First-principles data

According to MACE-MPA-0 (machine-learned potential), the (010) surface of Y6RhZn5 (Cmmm) (14.8 Å film) has a surface energy per unit area of 0.98 J/m^2.
According to r2SCAN+D3(BJ)+SOC, the (10-10) facet of Cs2 I3 K1 (P-3m1) (13.6-Å-thick slab) has a CBM depth below vacuum of 1.90 eV.
According to HSE06, Al1 Ga1 P1 Sb1 (Cm) has a minimum distance between any two atoms of 2.372 Å.
According to r²SCAN, Ni1 Ti4 Zn1 (P4/mmm) has an average DOS within approximately ±0.2 eV of the Fermi level of 0.727 states/eV per atom.
At the r2SCAN+SOC level, the (110) facet of Mo4 Pt1 Ta5 (P4/mmm) (9.1-Å-thick slab) shows a workfunction of 4.67 eV.
At the HSEsol level, a (010) film of LaCo2Zn5 (about 7 Å thick (on the ordered crystal's own axes), with Ga for the outermost Zn) (remark: doubtful) shows an average DOS within approximately ±0.2 eV of the Fermi level of 0.423 states/eV per atom.
According to r²SCAN, Ti1 V1 Zn6 (P-6m2) has an average DOS within approximately ±0.4 eV of the Fermi level of 0.562 states/eV per atom.
At the LDA level, the (110) facet of S4 Sn1 V1 (Imma) (4.9-Å-thick slab) shows a total magnetic moment per atom of 0.00 Bohr magnetons per atom.